r2SCAN ΔSCF on HSE06 geometries predicts that an O atom (bonded to 1 H at 1.02 Å, 1 Si at 1.67 Å and 1 In at 2.14 Å; bonded to the added H; 1.3 Å into the amorphous SiO2 from the interface) at an O vacancy with added 2 H (charge +4; 0.8 Å into the amorphous SiO2 from the interface) in a stack of a-SiO2-coated a-InGaZnO4 (remark: atoms' shifts narrowly missed their lab check; one small model of the interface; includes a wider rearrangement of the stack; the passivant doesn't stay bonded at the defect) has a change in the same atom's O 1s binding energy on introducing the defect of 4.32 eV.